Simulation summary

- Fe2Ti3Sn(PO4)6 (space group P1): r2SCAN+U opposite-spin valence band edge below the VBM 2.67 eV, conduction band edge splitting ΔEc between spin channels 0.34 eV
- Ca4Au3Si (space group Pmm2): r2SCAN single-crystal elastic constant C44 25.1 GPa, single-crystal elastic constant C55 16.6 GPa, single-crystal elastic constant C66 34.0 GPa
- PaIrSn (space group F-43m): r2SCAN shifted to the HSE06 gap static refractive index n(0) 4.89, high-frequency dielectric constant 23.9, real refractive index (589 nm) 3.46, absorption threshold for vertical transitions at α = 1 μm⁻¹ 1.07 eV, calculated excess of the optical onset over the energy gap 0.19 eV, absorption threshold for vertical transitions at α = 10 μm⁻¹ 1.12 eV
- Mn4Pd7Au (space group P-1): r2SCAN 3d orbital population per Mn atom (occupied states) 5.4, occupied Mn 3d band center relative to the Fermi level -3.36 eV, 4d orbital population per Pd atom (occupied states) 9.4, occupied Pd 4d band center relative to the Fermi level -2.82 eV, 5d orbital population per Au atom (occupied states) 9.7, occupied Au 5d band center relative to the Fermi level -4.65 eV
- Sc3Ir4Al (space group Pmmm): r2SCAN ΔEf -1.08 eV atom⁻¹
- Rb2Na2IrO4 (space group P21/c): r2SCAN ΔEf -1.41 eV atom⁻¹
- slawsonite (SrAl2Si2O8): HSE06 calculated energy gap 6.70 eV
- CeNp3O8 (space group Cmmm): r2SCAN+U opposite-spin valence band edge below the VBM 1.56 eV, conduction band edge splitting ΔEc between spin channels 0.11 eV
- SrCr(PO4)2 (space group C2/m): r2SCAN+U 3d orbital population per Cr atom (occupied states) 3.9, occupied Cr 3d band centre relative to the VBM -3.27 eV, 3p orbital population per P atom (occupied states) 1.0, occupied P 3p band centre relative to the VBM -5.33 eV, 2p orbital population per O atom (occupied states) 5.0, occupied O 2p band centre relative to the VBM -3.17 eV
- Pd8In2Se (space group P4/mmm): r2SCAN 4p orbital population per Se atom (occupied states) 4.3, occupied Se 4p band center relative to the Fermi level -5.58 eV
- PdGa6Al (space group C2/m): r2SCAN mean Bader atomic volume of palladium 20.0 Å^3, mean Bader atomic volume of gallium 18.6 Å^3, mean Bader atomic volume of aluminum 8.9 Å^3
- LaRh2GaSn (space group P4/nmm): r2SCAN 4s orbital population per Ga atom (occupied states) 1.1, occupied Ga 4s band center relative to the Fermi level -6.74 eV, 4p orbital population per Ga atom (occupied states) 1.9, occupied Ga 4p band center relative to the Fermi level -3.01 eV, 5s orbital population per Sn atom (occupied states) 1.3, occupied Sn 5s band center relative to the Fermi level -8.07 eV
- Na2ScCrS4 (space group P2/m): r2SCAN energy offset ΔE to the next same-spin valence band 0.00 eV
- Sr2Sn (space group Pnma): r2SCAN mean Bader atomic volume of strontium 24.3 Å^3, mean Bader atomic volume of tin 66.2 Å^3
- TaPd4Zn5 (space group P4/mmm): r2SCAN width of the energy range where the principal components of Re ε differ in sign 0.00 eV, mean interband ε″ (800–2500 nm) 44
- Cs2Th2Se5 (space group Cmce): r2SCAN+rVV10 calculated lowest direct bandgap 1.15 eV, calculated band gap with SOC 0.93 eV
- C6H16Cl4CoN2 (space group C2/c): r2SCAN+rVV10 me* (DOS) 14 m_e, 300 K effective density of conduction-band states NC 1.4e+21 cm⁻³, E(next same-spin CB) − E(lowest CB) 0.00 eV, ΔE from CBM to opposite-spin CBM 2.36 eV, mh* (DOS) 19 m_e, effective density of states at the valence band edge at room temperature 2.2e+21 cm⁻³
- AuZn2 (space group Cmcm): r2SCAN unscreened free-carrier plasma energy ħω_p 8.36 eV, minimum unscreened plasma energy over polarizations 7.79 eV, lowest plasmon frequency 11.95 eV, −ε1/ε2 at 633 nm 0.72, αs (opaque sample) 25 %, luminous transmittance T_lum for a 10 nm thin film 22 %
- Co4Ga3Sn (space group R-3m): r2SCAN Co-3d N(EF) per eV per Co atom 0.38, Ga-4s N(EF) per eV per Ga atom 0.015, Ga-4p N(EF) per eV per Ga atom 0.11, Sn-5s N(EF) per eV per Sn atom 0.015, Sn-5p N(EF) per eV per Sn atom 0.14
- C5H5CuIN3O (space group C2/c): HSE06 calculated energy gap 1.49 eV
- Ba8As5I (space group I-4): r2SCAN+rVV10 mean Bader atomic volume of barium 29.4 Å^3, mean Bader atomic volume of arsenic 44.3 Å^3, mean Bader atomic volume of iodine 46.6 Å^3
- C11H9FN2O2 (space group P-1): r2SCAN+rVV10 bulk elastic modulus 16 GPa
- Fe3Al4 (space group I4/mmm): r2SCAN nearest-neighbour Fe–Fe distance 2.48 Å, NN Fe–Al separation 2.49 Å
- Fe2CoSi (space group P4mm): r2SCAN NN Fe–Si separation 2.39 Å, NN Co–Si separation 2.41 Å, nearest-neighbour Fe–Fe distance 2.44 Å